First-principles data

Compound, Symmetry, System, Theory, Result
ordered CdSe0.25S0.75(210) slab, P-43m, -, r2SCAN+rVV10, E_surf 0.76 J/m²
Ni4SiB, Pnma, -, r2SCAN, "hyperbolic bandwidth 0.00 eV; C* 4; L* colour parameter 76; a* -1; b* color value (+ yellow, − blue) 4; lowest plasma energy ħω_p over all polarisations 3.22 eV"
Cu2ZnSnS4, I-4, (110) surface, r2SCAN, E_surf 0.89 J/m²
CuPS, Pnma, -, HSE06, ΔEf -0.31 eV/atom